Calculated properties

compound & space group & method & c$_{44}$ [GPa] & Poisson's ratio (Voigt–Reuss–Hill average) & v$_{L}$ (polycrystal) [km s⁻¹] & S-wave velocity of the polycrystalline material [km s⁻¹] & Debye characteristic temperature from elastic data [K] \\
\hline
BaTaAsO$_{2}$ & P4/mmm, No. 123 & SevenNet-l3i5 (machine-learned potential) & 32.65 & 0.286 & 5.295 & 2.897 & 367.4 \\